Calculations on gaseous B(CH2Ph)Cl2 (name: (benzyl)dichloroborane) with r²SCAN-D4//ωB97X-D3(BJ) yield an adiabatic ionisation energy of 8.46 eV.
With r²SCAN+rVV10//rev-vdW-DF2, we obtain for NH3(ads) → NH2(ads) + H(ads) on Ru(10-15) at an O precoverage of 8.9 nm⁻² (simulation cell of 1.35 nm² in the surface plane) (remark: not checked against measurements; the layer rearranges into a higher form than its reference, and a lower one may exist; the search may have missed a lower arrangement of the layer) a reaction energy relative to isolated adsorbed species, without coadsorbate interactions of 0.84 eV.
With r²SCAN+rVV10 with PBEsol's Born charges and ε∞, we obtain for perovskite-type LaScO3 (pseudomorphic (001) layer, in-plane strain ε_xx = ε_yy = +2%, P21/m, pseudocubic axes b ≥ a, one domain, constant-strain conditions at 0 K) (remark: not checked against measurements) a secant permittivity along the film normal between ±1 MV/cm of 28.2, an out-of-plane induced polarization at 1 MV/cm of 2.41 μC/cm2 and a stored energy density U (E = 1 MV/cm, out of plane) of 1.20 J/cm³.
Calculations on the elementary step BH2OCH(CH2N(CH3)2)(CH3)* → BH2* + dmap* over Ni(111) (dmap: 1-dimethylamino-2-propoxide) with optB88-vdW//rev-vdW-DF2 (remark: the same calculation in rev-vdW-DF2 missed its lab check) yield an E_a from the adsorbed reactant of 1.02 eV and an apparent activation energy relative to the gas-phase reactant of -0.70 eV.
Calculations on AlF/IrAl(110) with mixed Al/Ir termination with RPBE//rev-vdW-DF2 (remark: the same calculation in rev-vdW-DF2 missed its lab check) yield an adsorption energy E_ads (negative = bound) of -2.90 eV and a formation energy (reference species: Al(s), HF(g), H2(g)) of -2.84 eV.
With GGA-PBEsol, we obtain for Ti_i diffusion in α-germanium (path: the lowest for long-range travel, charge +1) (remark: the same calculation in r2SCAN missed its lab check) a volume of migration, defined as +∂E_m/∂p of 14.8 Å3, a rate of change of the diffusion barrier with equibiaxial tensile strain in the (001) plane, lowest value over orientations of -73 meV/%, a maximum ∂E_m/∂ε_biax over orientations, (001) plane, tensile strain positive of -73 meV/%, a (∂E_m/∂ε)_min over orientations, uniaxial stress along [110], tension positive of -42 meV/% and a maximum strain derivative of the migration barrier over orientations, uniaxial stress along [110] (tensile strain positive) of -28 meV/%.
Calculations on one CO molecule in organosilicate glass (SiCOH) with two methyl groups to three Si (modelled as Si27C18O45H54) (at one cell's lowest site, centred 3.08 Å from the nearest atom of the undisturbed glass, closest contact O to H 2.95 Å) with r²SCAN+rVV10 (remark: not checked against measurements; the glass is a bond-switching model) yield a ΔE_sol (free gas → dissolved state, negative if exothermic) of -0.20 eV and a zero-point vibrational energy (ZPVE) correction to the solution energy of 0.01 eV.
Calculations on an O atom (bonded to 4 In; 2.69 Å from the defect) at interstitial H (charge -1; as H on metal; nearest metals In at 1.9 Å, In at 2.0 Å, In at 2.2 Å, In at 3.2 Å and Zn at 3.3 Å) in amorphous ternary oxide containing indium and zinc in a mole ratio of 5 to 1 with r²SCAN (remark: such values missed their lab check; a learned potential made the glass; usually not the lowest form at this charge) yield a ¹⁷O NMR quadrupolar coupling parameter C_Q of 2.47 MHz and an asymmetry parameter of the nuclear quadrupole interaction of 0.16.
With r²SCAN-D4/SMD//B3LYP-D4, we obtain for F⁻-mediated Si–Si scission of Si(GeH3)(SiH3)(OH)-SiH3 (a cluster representing SiGe) in aqueous medium (associative pathway, 3 additional explicit waters, etchant concentration 1 mol/L) (remark: this method missed its lab check) a relative Gibbs energy of the pre-reactive complex (25 °C, separated reactants as zero) of 12.7 kJ mol⁻¹, a ΔG_TS1 relative to the sum of the isolated reactants (Si–F bond making, T = 25 °C) of 46.7 kJ mol⁻¹, a ΔG of the first intermediate (adduct) vs. separated reactants at 25 °C of 23.5 kJ mol⁻¹, a free energy of the second transition state (Si–Si bond breaking) with respect to the isolated reactants at 25 °C of 69.3 kJ mol⁻¹, a G(INT2) − G(separated reactants) at 25 °C (bond broken, new group on the center) of 53.4 kJ mol⁻¹ and a product-complex free energy at 25 °C, referenced to the free reactants of -56.0 kJ mol⁻¹.
Calculations on C_i–Sb_Si in diamond cubic elemental silicon (space group Fd-3m, no. 227) (charge +2, spin 1/2, about Cs symmetry, nucleus: Si with 1 C at 1.82 Å, 2 Si at 2.33 Å and 1 Sb at 2.68 Å, 1.82 Å from the atom with the most spin) with DD-PBE0 on HSE06 geometries yield a N↑ − N↓ in the atom's Voronoi cell of 0.017 electrons.
Calculations on the gas-phase reaction GeH3(NH2) → GeH2(NH2) + H with ωB97M-V//PBE0-D3(BJ) yield an enthalpy of bond dissociation at 298 K of 335.3 kJ mol⁻¹, a Gibbs free energy change of the reaction at 298 K and 1 bar of 301 kJ mol⁻¹, a Gibbs free energy change of the reaction at 500 K and 1 bar of 277 kJ mol⁻¹ and a Gibbs free energy change of the reaction at 700 K and 1 bar of 253 kJ mol⁻¹.
With rev-vdW-DF2, we obtain for the reaction Mo(cyclo[CCHCHCHCH])(Cp)* → Mo(Cp)* + cyclo[CCHCHCHCH]* on Mo(110) (remark: this method puts whole depositions too far uphill) a reaction energy relative to isolated adsorbed species, without coadsorbate interactions of 0.20 eV.
Calculations on CHOH(a) → CH(a) + OH(a) on the tungsten (110) surface with harmonic transition-state theory on rev-vdW-DF2 (remark: this method missed its lab check on barriers) yield a log10 of the rate constant of the forward reaction in s⁻¹ at 200 °C of 12.8, a log10 of the rate constant of the forward reaction in s⁻¹ at 300 °C of 12.9, a log10 of the rate constant of the forward reaction in s⁻¹ at 400 °C of 13.0 and a log10 of the backward rate constant in site⁻¹ s⁻¹ at 300 °C and unit coverages of -6.7.
With r²SCAN+rVV10//rev-vdW-DF2, we obtain for CCH2CHC* + O* -> CCHCHC* + OH* on Rh (211) (remark: not checked against measurements; the slab's lower magnetic state isn't used) a reaction energy relative to isolated adsorbed species, without coadsorbate interactions of -0.54 eV.
With r²SCAN ΔSCF on r²SCAN+rVV10 geometries, we obtain for a C atom (in CH3Al; bonded to 3 H and Al) of the adsorbed product of the step O-AlMe2* + H → O-AlMe* + CH4 (earlier: AlMe3 monomer binds at O-H and loses Me as CH4) on α-cristobalite SiO2(101) with 4.9 single silanols per nm² (coverage 0.61 per nm²) (remark: not checked against measurements; the product may have lower forms) a ΔBE(C 1s) vs. C bonded to 3 H and Al in AlMe3(g) of -0.37 eV, an initial-state term of the carbon 1s core-level shift (CLS), taking carbon bonded to 3 H and Al in an isolated Al(CH₃)₃ molecule as zero of 0.46 eV and a final-state (screening) part of the C 1s shift (relative to C bonded to 3 H and Al in gaseous AlMe3) of -0.83 eV.
With r²SCAN+rVV10, we obtain for aluminum-doped zinc blende Ga0.75Sc0.25N, 50 at.% on the cation sublattice (zero stress, one Al24Sc12Ga12N48 special quasirandom structure (SQS)) a mean Bader net atomic charge on aluminum of 2.49 e, a mean Bader net atomic charge on scandium of 1.87 e, a mean Bader net atomic charge on gallium of 1.61 e and a mean Bader net atomic charge on nitrogen of -2.11 e.